Calculations on rubidium palladium oxide (Rb2PdO2) (Cmc21) (with the lattice vectors of K2PdO2) with DFT-HSE06 yield a calculated smallest direct gap of 3.239 eV.

With DD-RSH-CAM, we obtain for CdZn5S6 (R3m) a calculated smallest direct gap of 3.331 eV.

Calculations on cadmium indium tin oxide (CdIn2SnO6) (R3) (uniaxially strained by +3% along [1-100]) with RS-DDH yield a calculated smallest direct gap of 2.980 eV.

With DFT-HSE06, we obtain for ZnGeN2 (I-42d) a calculated smallest direct gap of 3.018 eV, a hole mass (harmonic mean over directions) of 0.498 m_e, a shear modulus (Hill average) of 105.2 GPa, a Young's modulus (Hill average) of 265.8 GPa, an elastic constant C11 of 273.6 GPa and an elastic constant C12 of 136.9 GPa. As measured, ZnGeN2 (Pna21) has a band gap of 3.2 eV.

With HSEsol, we obtain for Ga2Al2BP5 (R3m) (+1% biaxial strain in the (10-10) plane) a calculated smallest direct gap of 1.544 eV.

Calculations on BeZnSTe (R3m) (-0.8% uniaxial strain along [0001]) with DD-RSH-CAM yield a calculated smallest direct gap of 1.967 eV.

With DFT-HSE06, we obtain for CuAu-ordered GaAlN2 (pressure: 5 GPa) a calculated smallest direct gap of 4.376 eV.

With DFT-HSE06, we obtain for zinc aluminum indium oxide (Zn2Al3InO8) (R-3m) a calculated smallest direct gap of 4.758 eV.

Calculations on Cd3STe2 (Imm2) with DD-RSH-CAM yield a calculated smallest direct gap of 1.632 eV.

Calculations on strontium magnesium phosphide (SrMg5P4) (P-3m1) with r2SCAN+rVV10 yield a calculated smallest direct gap of 2.357 eV.

Calculations on B2NP (P3m1) (biaxial ε∥ = -1.5%, (11-20) plane) with DFT-PBEsol (remark: doubtful: the gap is so narrow that the bands may be crossed or inverted) yield a calculated smallest direct gap of 0.897 eV.

Calculations on NaSr2AcTe2Se2 (P2/m) (uniaxially strained by +1% along [010]) with DD-r2SCANH yield a calculated smallest direct gap of 2.693 eV.